Task: estimate the PBEsol result for IrBa (11-20) (R-3m) (film 6.5 angstroms in thickness).
Answer: surface energy γ 0.77 J m-2

Task: estimate the r2SCAN result for a neutral Ga-on-Mg antisite in MgLaCuGa (F-43m) (32-atom cell).
Answer: DOS within ~0.4 eV of EF 0.414 states/eV per atom

Task: estimate the PET-OMAD-S (machine-learned potential) result for W_Hf in Ta5HfC6 (P-3m1) (on 1 of 4 sublattice sites).
Answer: substitution energy E_sub 2.69 eV

Task: estimate the r2SCAN result for the (001) surface of LiInSi2O6 (C2/c) (10.1 Å film).
Answer: average nearest-neighbor distance ⟨dNN⟩ 1.680 angstrom, height difference between the highest and lowest nuclei in the film 9.242 angstrom and closest atom–atom distance 1.559 angstrom

Q: What does r2SCAN give for a neutral Cu-on-Pd antisite in Pd2CuIn (P4/mmm) (32-atom cell)?
A: The DOS within ~0.4 eV of EF is 0.261 states/eV per atom.

Task: estimate the HSE06 result for As_N (next to 2 Ga and 4 Sc) in GaInSc2N4 (Pmmm) (on 1 of 16 sublattice sites) (remark: doubtful: it includes the strain energy of another functional's geometry).
Answer: substitution energy E_sub 4.45 eV

Q: What does AM05 give for PtNaCsAs2 (100) (Cmcm) (film 13.6 angstroms in thickness)?
A: The ionization energy is 2.43 eV.

Q: What does LAK give for Tl2O2ClBr (Pmm2)?
A: The hole effective mass (harmonic mean over directions) is 1.925 mₑ.